Calculated properties

[LAK on r2SCAN geometries] amorphous InGaZnO4 of low density (4.75 g/cm³), O atom (of a hydroxyl; neighbours Ga at 1.82 Å (which has 4 O), In at 2.24 Å (6 O); H at 1.006 Å; 1.01 Å from the defect) at interstitial H (charge -1; as a hydroxyl; nearest metals Ga at 2.4 Å, In at 2.5 Å, In at 2.6 Å, In at 2.8 Å and Ga at 3.0 Å) (remark: such values missed their lab check; a learned potential made the glass; it may ionize in a larger cell; metals trap two of the electrons, and in HSE06 such forms are almost never as stable as charge +1): quadrupole coupling C_Q of ¹⁷O = 5.30 MHz, field-gradient asymmetry η = 0.86